{"formula": "4H-SiC", "sg": "P63mc", "case": "Ga on Si's site, 4H polytype, hexagonal (h) Si site, charge -1, no free-carrier scattering, 1e20 defects/cm³, averaged over directions", "xc": "PBEsol (partly with r2SCAN force constants) + T-matrix and Boltzmann transport", "remark": "the same calculation in r2SCAN missed its lab check on dopants that give free carriers; the defect's scattering is probably a little low; from a small supercell, whose images affect the defect strongly", "200 K lattice thermal conductivity [W m⁻¹ K⁻¹]": 354, "400 K lattice thermal conductivity [W m⁻¹ K⁻¹]": 147, "600 K lattice thermal conductivity [W m⁻¹ K⁻¹]": 98.0}
{"formula": "rock salt magnesium monoxide", "case": "As on the O site (AsO), charge-neutral paramagnetic centers with 1 unpaired electron, N_def = 1×10^20 cm^-3", "xc": "r2SCAN + T-matrix and Boltzmann transport", "remark": "this method missed its lab check; leaves out scattering by the defect's spin or reorientation", "200 K lattice thermal conductivity [W m⁻¹ K⁻¹]": 44.5, "400 K lattice thermal conductivity [W m⁻¹ K⁻¹]": 26.1, "600 K lattice thermal conductivity [W m⁻¹ K⁻¹]": 18.2}